Computed values

Cu3Au-type La3In, +2% (110) biaxial strain, out-of-plane dimension fixed by DFT-PBE => mean density of states in a window of roughly ±0.2 eV centred on EF 1.521 states/eV per atom, strain energy Es 7.186 meV atom⁻¹, average of the two in-plane principal stresses (tension taken as positive) 1.616 GPa